Simulation summary

With HSE06, we obtain for La₃NbO₇(110) surface (No. 20) (outermost layer O, subsurface 2 O, from the bulk band edges) an electron affinity of 2.04 eV.
Calculations on Ge₄SSe₃(010) surface (No. 31) (outermost layer Ge₂SeS, subsurface Ge₂Se₂, from the bulk band edges) with HSE06 yield an electron affinity of 3.50 eV.
Calculations on the (101) surface of CuGaTeS (I212121) (ending in Te over Ga, from the bulk band edges) with r²SCAN yield an electron affinity of 4.21 eV.
Calculations on Ag₄BaTe₃(102) surface (No. 123) (outermost layer Ag, subsurface AgTe, from the bulk band edges) with HSE06 yield an electron affinity of 3.83 eV.
With r²SCAN, we obtain for the (010) surface of Bi2Ge2O7 (C2/m) (ending in Bi over 2 O, from the bulk band edges) an electron affinity of 3.18 eV.
With HSE06, we obtain for the (110) surface of defect chalcopyrite ZnGa2Se4 (I-4) (ending in half a plane of GaSe2 over Se, from the bulk band edges) an electron affinity of 4.29 eV.
With r2SCAN+rVV10, we obtain for Ba₃S₄Sr(001) surface (No. 123) (outermost layer BaS, subsurface BaS and BaS, from the bulk band edges) an electron affinity of 2.03 eV.
With r²SCAN, we obtain for pyrochlore Ge₂O₇Yb₂(110) surface (outermost layer half a layer of YbGe, subsurface 2 O, from the bulk band edges) an electron affinity of 4.78 eV.
Calculations on CuInSTe(011) surface (No. 24) (outermost layer half a layer of S, subsurface Cu, from the bulk band edges) with HSE06 yield an electron affinity of 4.68 eV.
With HSE06, we obtain for the (01-11) surface of alpha-quartz SiO2 (P3221) (ending in O over Si, from the bulk band edges) an electron affinity of 1.44 eV. As measured, SiO2 (amorphous) has an electron affinity of 0.9 eV (300 K, approximate).
With r2SCAN+rVV10, we obtain for Ag₂Ga₂Se₃Te(110) surface (No. 5) (outermost layer Te, subsurface Ga, from the bulk band edges) an electron affinity of 4.57 eV.
Calculations on Ag₄Bi₂O₅(001) surface (No. 52) (outermost layer Bi₂O₂, subsurface Ag (out of AgO), O (out of AgO) and 2 O, from the bulk band edges) with HSE06 yield an electron affinity of 2.25 eV.
With r2SCAN+rVV10, we obtain for Ag₃S₂Se₂V(201) surface (No. 35) (outermost layer 2 S, subsurface V, from the bulk band edges) an electron affinity of 5.11 eV.
Calculations on O₄PSb(101) surface (No. 11) (outermost layer O, subsurface O and P, from the bulk band edges) with r2SCAN+rVV10 yield an electron affinity of 3.22 eV.
With HSE06, we obtain for Ag₂MnO₈SrV₂(110) surface (No. 15) (outermost layer O (out of AgVO₂), subsurface O, AgO, V, AgVO (out of AgVO₂) and O, from the bulk band edges) an electron affinity of 4.29 eV.
With HSE06, we obtain for spinel CdSc₂Se₄(110) surface (outermost layer half a layer of Sc, subsurface Se, from the bulk band edges) an electron affinity of 4.13 eV.
Calculations on Ga₂NiSe₄(0001) surface (No. 164) (outermost layer Se, subsurface Ga, from the bulk band edges) with r2SCAN+rVV10 yield an electron affinity of 3.95 eV.
With HSE06, we obtain for O₄TiV₂(100) surface (No. 227) (outermost layer V₂O₄, subsurface Ti, from the bulk band edges) an electron affinity of 1.94 eV.
Calculations on NiO₄S(001) surface (No. 63) (outermost layer half a layer of Ni, subsurface O, from the bulk band edges) with HSE06 yield an electron affinity of 2.41 eV.
Calculations on Cd₃MgTe₄(210) surface (No. 215) (outermost layer half a layer of Cd, subsurface half a layer of Te, Mg (out of MgCd) and 2 Te, from the bulk band edges) with HSE06 yield an electron affinity of 3.66 eV.
Calculations on Ag₂F₅Rh(001) surface (No. 63) (outermost layer AgF₂, subsurface RhF, from the bulk band edges) with HSE06 yield an electron affinity of 5.16 eV.
With r²SCAN, we obtain for TiO(SO₄)·H₂O(010) surface (No. 19) (outermost layer O, subsurface Ti, O, O, O, OSH₂, O, O, OSH₂, O, O, O, Ti, O, O, Ti, O, O, O and OSH₂, from the bulk band edges) an electron affinity of 5.87 eV.
Calculations on the (010) surface of C8H12MnN10O2 (Cc) (ending in H over H, H, H, 2 C, NH, N (out of ON2), C, C, H, N, ON (out of ON2), N, Mn and H, from the bulk band edges) with r2SCAN+rVV10 yield an electron affinity of 1.52 eV.
Calculations on Ru₃Sb₂Zr₂(011̄5) surface (No. 160) (outermost layer Sb, subsurface Ru, from the bulk band edges) with r²SCAN yield an electron affinity of 3.35 eV.